DFT results

DFT-r2SCAN run on Cr2NiPt6 (space group Fmmm) finished: shear modulus of elasticity = 102 GPa, Young modulus = 267 GPa, lateral contraction ratio ν = 0.31, ρ = 17.2 g/cc, B = 229 GPa, universal elastic anisotropy (AU) = 0.37
DFT-r2SCAN run on Zn₂Au₈Ca (space group C2/m) finished: shear modulus of elasticity = 24.4 GPa, Young modulus = 68.2 GPa, lateral contraction ratio ν = 0.40, ρ = 14.9 g/cc, B = 104 GPa, universal elastic anisotropy (AU) = 3.7
DFT-r2SCAN run on BiNi9TeS8 (space group P4/mmm) finished: shear modulus of elasticity = 50.4 GPa, Young modulus = 128 GPa, lateral contraction ratio ν = 0.28, ρ = 6.50 g/cc, B = 94.0 GPa, universal elastic anisotropy (AU) = 0.11 [measured: BiNi9TeS8 (tellurohauchecornite, P4/mmm): density = 6.5 g/cm³ (calculated from X-ray cell)]
DFT-r2SCAN run on InAg₂CaS₄ (space group I4̄2m) finished: shear modulus of elasticity = 15.8 GPa, Young modulus = 43.3 GPa, lateral contraction ratio ν = 0.37, ρ = 4.69 g/cc, B = 53.8 GPa, universal elastic anisotropy (AU) = 3.8
r²SCAN+rVV10 run on C14H18BrClN2 (space group P-1) finished: shear modulus of elasticity = 4.8 GPa, Young modulus = 12.6 GPa, lateral contraction ratio ν = 0.32, ρ = 1.59 g/cc, B = 11.1 GPa, universal elastic anisotropy (AU) = 1.9
r²SCAN+rVV10 run on ordered MoSe₁.₅S₀.₅ (space group P6̄m2) finished: shear modulus of elasticity = 36.0 GPa, Young modulus = 87.8 GPa, lateral contraction ratio ν = 0.22, ρ = 6.39 g/cc, B = 39.0 GPa, universal elastic anisotropy (AU) = 4.3
r²SCAN+rVV10 run on C₁₄H₂₈N₂O₁₂Zn (space group P1̄) finished: shear modulus of elasticity = 9.5 GPa, Young modulus = 24.9 GPa, lateral contraction ratio ν = 0.31, ρ = 1.68 g/cc, B = 18.2 GPa, universal elastic anisotropy (AU) = 6.7
DFT-r2SCAN run on SnAlV₄C₂ (space group P6̄m2) finished: shear modulus of elasticity = 116 GPa, Young modulus = 286 GPa, lateral contraction ratio ν = 0.23, ρ = 6.16 g/cc, B = 178 GPa, universal elastic anisotropy (AU) = 0.05
DFT-r2SCAN run on Sc₂S₃ (space group C2/c) finished: shear modulus of elasticity = 43.5 GPa, Young modulus = 107 GPa, lateral contraction ratio ν = 0.23, ρ = 2.91 g/cc, B = 63.9 GPa, universal elastic anisotropy (AU) = 0.34 [measured: Sc2S3 (Fddd): density = 2.91 g/cm³]
DFT-r2SCAN run on Al₆PdRhSr₂ (space group R3̄m) finished: shear modulus of elasticity = 46.2 GPa, Young modulus = 116 GPa, lateral contraction ratio ν = 0.25, ρ = 4.21 g/cc, B = 78.5 GPa, universal elastic anisotropy (AU) = 0.40
DFT-r2SCAN run on Zr₅MgP₆ (space group C2/m) finished: shear modulus of elasticity = 77.3 GPa, Young modulus = 193 GPa, lateral contraction ratio ν = 0.25, ρ = 4.96 g/cc, B = 128 GPa, universal elastic anisotropy (AU) = 0.92
DFT-r2SCAN run on pyrochlore SnPbO₃ finished: shear modulus of elasticity = 58.2 GPa, Young modulus = 153 GPa, lateral contraction ratio ν = 0.31, ρ = 8.29 g/cc, B = 137 GPa, universal elastic anisotropy (AU) = 0.04 [measured: SnPbO3 (phase not stated): density = 8.1 g/cm³]
DFT-r2SCAN run on ScNi6As4 (space group P-6m2) finished: shear modulus of elasticity = 52.7 GPa, Young modulus = 143 GPa, lateral contraction ratio ν = 0.35, ρ = 7.91 g/cc, B = 160 GPa, universal elastic anisotropy (AU) = 0.04
DFT-r2SCAN run on HfTiSbP (space group P-6m2) finished: shear modulus of elasticity = 76.8 GPa, Young modulus = 191 GPa, lateral contraction ratio ν = 0.24, ρ = 8.16 g/cc, B = 123 GPa, universal elastic anisotropy (AU) = 0.63
DFT-r2SCAN run on Zn₂Au₈Sc (space group C2/m) finished: shear modulus of elasticity = 31.1 GPa, Young modulus = 86.6 GPa, lateral contraction ratio ν = 0.39, ρ = 15.5 g/cc, B = 134 GPa, universal elastic anisotropy (AU) = 1.1
DFT-r2SCAN run on Al₃Sr₃Ge₂SbO₁₄ (space group P321) finished: shear modulus of elasticity = 51.6 GPa, Young modulus = 134 GPa, lateral contraction ratio ν = 0.30, ρ = 4.59 g/cc, B = 108 GPa, universal elastic anisotropy (AU) = 0.28
DFT-r2SCAN run on InBiCa₂O₆ (space group P2₁/c) finished: shear modulus of elasticity = 67.2 GPa, Young modulus = 174 GPa, lateral contraction ratio ν = 0.29, ρ = 6.29 g/cc, B = 139 GPa, universal elastic anisotropy (AU) = 0.09
DFT-r2SCAN run on Nd₂B₅ (space group C2/c) finished: shear modulus of elasticity = 76.3 GPa, Young modulus = 189 GPa, lateral contraction ratio ν = 0.24, ρ = 5.94 g/cc, B = 119 GPa, universal elastic anisotropy (AU) = 2.8
DFT-r2SCAN run on Sc3Si5 (space group P-62m) finished: shear modulus of elasticity = 78.5 GPa, Young modulus = 187 GPa, lateral contraction ratio ν = 0.19, ρ = 3.42 g/cc, B = 102 GPa, universal elastic anisotropy (AU) = 0.05
r²SCAN+rVV10 run on V2Se9 (space group C2/c) finished: shear modulus of elasticity = 7.9 GPa, Young modulus = 20.9 GPa, lateral contraction ratio ν = 0.32, ρ = 4.98 g/cc, B = 17.6 GPa, universal elastic anisotropy (AU) = 10
DFT-r2SCAN run on KH₃PO₃F (space group P2₁/c) finished: shear modulus of elasticity = 8.0 GPa, Young modulus = 20.4 GPa, lateral contraction ratio ν = 0.28, ρ = 2.09 g/cc, B = 15.1 GPa, universal elastic anisotropy (AU) = 1.3
DFT-r2SCAN run on LaCoIrSi2 (space group I-4m2) finished: shear modulus of elasticity = 94.2 GPa, Young modulus = 230 GPa, lateral contraction ratio ν = 0.22, ρ = 8.76 g/cc, B = 132 GPa, universal elastic anisotropy (AU) = 0.60
DFT-r2SCAN run on YCoAl4 (space group Pmma) finished: shear modulus of elasticity = 77.5 GPa, Young modulus = 186 GPa, lateral contraction ratio ν = 0.20, ρ = 4.20 g/cc, B = 104 GPa, universal elastic anisotropy (AU) = 0.22
DFT-r2SCAN run on FeLa₂BaN₄ (space group Cmcm) finished: shear modulus of elasticity = 45.7 GPa, Young modulus = 119 GPa, lateral contraction ratio ν = 0.30, ρ = 6.17 g/cc, B = 98.1 GPa, universal elastic anisotropy (AU) = 0.58